Simulation summary

[AMSET without the carriers' screening of phonons (r²SCAN's bands fitted to HSE06's, with spin-orbit coupling)] ScGeSbTe4 (space group Pnma), temperature: 900, bands: hse06, carriers: holes, doping: 19: AMSET thermopower at 900 K for 10¹⁹ cm⁻³ hole doping = 302 μV K⁻¹, maximum p-type power factor at 900 K from AMSET = 14.6 μW/(cm K²), p-type PF_max (AMSET, best axis, 900 K) = 29.7 μW/(cm K²), ratio of the maximum p-type power factor along the best axis to the worst-axis power factor at the same carrier concentration (AMSET, 900 K) = 11.8, peak p-type ZT at 900 K with an assumed lattice thermal conductivity = 0.90
[AMSET without the carriers' screening of phonons (r²SCAN's bands fitted to HSE06's, with spin-orbit coupling)] Ag2ZnGeS4 (space group I-42m, No. 121), temperature: 900, bands: hse06, carriers: holes, doping: 19: AMSET thermopower at 900 K for 10¹⁹ cm⁻³ hole doping = 554 μV K⁻¹, maximum p-type power factor at 900 K from AMSET = 10.2 μW/(cm K²), p-type PF_max (AMSET, best axis, 900 K) = 11.6 μW/(cm K²), ratio of the maximum p-type power factor along the best axis to the worst-axis power factor at the same carrier concentration (AMSET, 900 K) = 1.5, peak p-type ZT at 900 K with an assumed lattice thermal conductivity = 0.66
[AMSET without the carriers' screening of phonons (r²SCAN's bands fitted to HSE06's, with spin-orbit coupling)] In4S3 (space group C2/m, No. 12), temperature: 900, bands: hse06, carriers: holes, doping: 19: AMSET thermopower at 900 K for 10¹⁹ cm⁻³ hole doping = 521 μV K⁻¹, maximum p-type power factor at 900 K from AMSET = 0.5 μW/(cm K²), p-type PF_max (AMSET, best axis, 900 K) = 0.6 μW/(cm K²), ratio of the maximum p-type power factor along the best axis to the worst-axis power factor at the same carrier concentration (AMSET, 900 K) = 2.7, peak p-type ZT at 900 K with an assumed lattice thermal conductivity = 0.04
[AMSET without the carriers' screening of phonons (r²SCAN's bands fitted to HSE06's, with spin-orbit coupling)] CsYTe2 (space group R-3m), temperature: 900, bands: hse06, carriers: holes, doping: 19: AMSET thermopower at 900 K for 10¹⁹ cm⁻³ hole doping = 378 μV K⁻¹, maximum p-type power factor at 900 K from AMSET = 3.1 μW/(cm K²), p-type PF_max (AMSET, best axis, 900 K) = 4.2 μW/(cm K²), ratio of the maximum p-type power factor along the best axis to the worst-axis power factor at the same carrier concentration (AMSET, 900 K) = 4.0, peak p-type ZT at 900 K with an assumed lattice thermal conductivity = 0.24